Computed values

| formula | symmetry | method | result |
|---|---|---|---|
| half-Heusler ZrPtSn | - | r²SCAN | highest linear electro-optical (Pockels) coefficient 0.19 pm/V; largest product of the cubed refractive index and the Pockels coefficient 12.0 pm/V; largest n³r divided by the dielectric constant along the field 0.61 pm/V; real part of the refractive index 3.949 |
| Be2Ge2AsP3 | C2, no. 5 | r²SCAN | highest linear electro-optical (Pockels) coefficient 1.32 pm/V; largest product of the cubed refractive index and the Pockels coefficient 42.1 pm/V; largest n³r divided by the dielectric constant along the field 3.78 pm/V |
| GeO2 | Ama2, no. 40 | r²SCAN | highest linear electro-optical (Pockels) coefficient 1.95 pm/V; largest product of the cubed refractive index and the Pockels coefficient 8.14 pm/V; largest n³r divided by the dielectric constant along the field 1.68 pm/V |
| MgZnGeO4 | P4_122, no. 91 | r²SCAN | highest linear electro-optical (Pockels) coefficient 0.00 pm/V; largest product of the cubed refractive index and the Pockels coefficient 0.03 pm/V; largest n³r divided by the dielectric constant along the field 0.00 pm/V |
| lithium chloride (LiCl) | P6_3mc, no. 186 | r²SCAN | highest linear electro-optical (Pockels) coefficient 1.67 pm/V; largest product of the cubed refractive index and the Pockels coefficient 6.25 pm/V; largest n³r divided by the dielectric constant along the field 1.34 pm/V |
| molybdenum selenide (MoSe2) | P-6m2, no. 187 | r²SCAN and r²SCAN+rVV10 | highest linear electro-optical (Pockels) coefficient 0.03 pm/V; largest product of the cubed refractive index and the Pockels coefficient 1.85 pm/V; largest n³r divided by the dielectric constant along the field 0.13 pm/V |
| strontium carbide (Sr2C3) | Fdd2, no. 43 | r²SCAN | highest linear electro-optical (Pockels) coefficient 4.38 pm/V; largest product of the cubed refractive index and the Pockels coefficient 52.8 pm/V; largest n³r divided by the dielectric constant along the field 5.00 pm/V |
| Al2SnO4 | Ama2 | r²SCAN | highest linear electro-optical (Pockels) coefficient 4.23 pm/V; largest product of the cubed refractive index and the Pockels coefficient 28.4 pm/V; largest n³r divided by the dielectric constant along the field 2.22 pm/V |